Calculated properties

- HgMnTe₂ (P3̄m1): PET-OMat-S (machine-learned potential) enthalpy of formation -0.17 eV per atom
- HgCdSTe (R3m): Stillinger-Weber (force field) lowest q = 0 optical phonon frequency ν_opt (minus sign if imaginary) 34.47 cm⁻¹
- D022 TiAl3 (I4/mmm): DFT (PBE) cell volume per atom 15.9 Å³ per atom
- Al2AsSb (Cm), Cm order with 44% unlike pairs: PET-OMAD-S (machine-learned potential) enthalpy of formation -0.24 eV per atom
- TiSiO₄ (Cmmm): DFT (PBE) cell volume per atom 9.4 Å³ per atom
- ordered Sn₀.₅Si₀.₅O₂ (Cmmm), ε_biax = -1.6% in the (100) plane: CHGNet 0.3.0+D3(BJ) (machine-learned potential) cell volume per atom 9.8 Å³ per atom
- NaMgAs (P4/nmm), under uniaxial strain of +1.5% in the [001] direction: DFT (PBE) lowest q = 0 optical phonon frequency ν_opt (minus sign if imaginary) 83.48 cm⁻¹
- AlLuO₃ (P3m1): DFT (PBEsol) cell volume per atom 11.7 Å³ per atom